DFT results

Formula	System	Theory	Remark	Spin moment change Δms of the FM slab on coating [μB per molecule]
bare Co(0001)	ordered monolayer of the carboxylic acid C12H24O2 (R-COOH → RCOO* + ½ H2, R = undecyl), 5.44 molecules per nm², 2 per cell	r2SCAN+rVV10 on rev-vdW-DF2 geometries	not checked against measurements; uncertain by about 0.2 μB	0.2